Calculated properties

Task: estimate the r2SCAN meta-GGA result for Lu₃Sb₅O₁₂ in No. 217.
Answer: ρ 7.25 g/cm^3, decomposition energy (negative if stable) -39 meV/atom and atomisation energy per atom 5.37 eV atom⁻¹

Task: estimate the r2SCAN meta-GGA result for the (001) facet of AgHgAsO₄ in No. 43.
Answer: surface energy per unit area 0.4 J m⁻²

Task: estimate the a thermal average over PBEsol's bands (fitted to HSE06's, with spin-orbit coupling) result for MgIn₂Te₄ in No. 82.
Answer: hole conductivity effective mass (HSE06 bands) 0.676 m_0

Q: What does r2SCAN meta-GGA give for the (100) facet of CaSc₂S₄ in No. 62?
A: The ionization energy is 5.4 eV.

Q: What does r2SCAN+U give for CrTiNbO₆ in No. 102?
A: The total magnetic moment per atom is 0.0 Bohr magnetons per atom.

Task: estimate the r2SCAN meta-GGA result for Cu₂MgIn₂S₅ in No. 8.
Answer: V/N 22 Å^3/atom

Q: What does r2SCAN+U give for Cr₇(PO₄)₆ in No. 2?
A: The total magnetic moment per atom is 0.0 Bohr magnetons per atom.

Task: estimate the AMSET without the carriers' screening of phonons (r2SCAN's bands fitted to HSE06's, with spin-orbit coupling) result for TaI₂Cl₂ in No. 71.
Answer: AMSET hole drift mobility at T = 900 K 0.0 cm2/V·s, p-type PF_max (AMSET, 900 K) 0.8 μW/(cm K²), thermoelectric power from AMSET for 10¹⁹ holes/cm³ at 900 K 572 uV/K, p-type zT_max at 900 K for an assumed κ_lat 0.07, hole drift mobility along the second-best axis at T = 900 K from AMSET 0.0 cm2/V·s and intrinsic hole–polar-phonon scattering rate at 900 K 915.9 per ps

Q: What does r2SCANh give for Pr₂SiO₄(CN₂) in No. 2 (remark: without LO-TO splitting)?
A: The highest Γ-point phonon frequency is 2077 cm⁻¹.

Q: What does HSE06 hybrid DFT give for Ga2AlAsSe3 in Cm?
A: The theoretical lowest direct bandgap is 1.39 eV.

Q: What does Slack's formula on r2SCAN's elastic constants give for TiSn₂O₆ in No. 136?
A: The lattice thermal conductivity at 300 K from the Slack model is 10.2 W/mK.

Q: What does r2SCAN meta-GGA give for LaNbSi₃ in No. 107?
A: The total magnetic moment per atom is 0.0 Bohr magnetons per atom.

Q: What does r2SCAN, with independent particles give for ScZrN₂ in No. 166?
A: The k_film(365 nm) is 0.55 and the index of refraction of the film at 365 nm is 2.27.

Q: What does GGA-PBEsol give for InNb₃O₉ in No. 4?
A: The ρ is 5.71 g/cm^3 and the decomposition energy (negative if stable) is 53 meV/atom.

Task: estimate the r2SCAN+rVV10 result for the (100) surface of MgZnGe2As4 in I-4.
Answer: surface energy per unit area 0.8 J m⁻²

Q: What does r2SCAN+rVV10 give for CsSbSe2 in P21/c?
A: The formation energy is -0.8 eV atom⁻¹.

Task: estimate the r2SCAN+rVV10 result for the (010) facet of Ti₃B₃N in No. 63.
Answer: surface energy per unit area 2.4 J m⁻²

Q: What does Meep, on r2SCAN+rVV10 give for spinel Co₃Se₄ (gap: own, wavelength: 365, period: 100, width: 30, height: 150)?
A: The wire-grid polarizer extinction ratio at 365 nm is 26.0 dB and the transmission of the wire grid at 365 nm is 66 %.

Q: What does the Boltzmann equation for a metal (on r2SCAN's electron-phonon coupling, with PBEsol's spin-orbit correction) give for Si₂Te₃ in No. 162?
A: The conduction-electron mean free path at 300 K calculated with r2SCAN plus any correction for spin-orbit interaction is 5.8 nm, the ρph(300 K) from r2SCAN with any SOC correction is 152.66 μΩ cm, the ρ(300 K) for 8 nm × 8 nm wire (r2SCAN, SOC-corrected where applicable) is 169.6 μΩ cm, the τ_Drude (300 K, r2SCAN, SOC-corrected where applicable) is 6.4 fs, the resistivity anisotropy ρ_max/ρ_min is 3.26 and the minimum eigenvalue of the electron-phonon resistivity tensor ρe-ph at 300 K is 117.41 μΩ cm.

Task: estimate the r2SCAN meta-GGA result for Sc₂Cu₁₇ in No. 194.
Answer: V/N 13 Å^3/atom

Task: estimate the strained cells' stresses (r2SCAN) result for Cd₂Si₂BiAs₃ in No. 5.
Answer: longitudinal modulus used as AMSET input 97 GPa

Task: estimate the r2SCAN meta-GGA result for CuIn₃P₂Se₂ in No. 115.
Answer: V/N 25 Å^3/atom

Task: estimate the r2SCAN meta-GGA result for the (001) facet of Ta₂NiAs in No. 11 (NM calculation).
Answer: surface energy per unit area 2.2 J m⁻²

Task: estimate the r2SCAN meta-GGA result for Hf₄GaN₂ in No. 63.
Answer: V/N 15 Å^3/atom